DFT results

formula	space group	system	method	result
ZrV3C4	R-3m, no. 166	-	PBEsol+DMFT	largest lasting magnetic moment of any d shell in the paramagnetic regime 0.143 Bohr magnetons; largest instantaneous d-electron local moment 1.734 Bohr magnetons
ilmenite-type ZnGeO3	R-3	Mn substituting for Ge, 1 in 8	r2SCAN+rVV10	net spin magnetization integrated over the cell 3 Bohr magnetons; highest spin moment of any atom 2.624 Bohr magnetons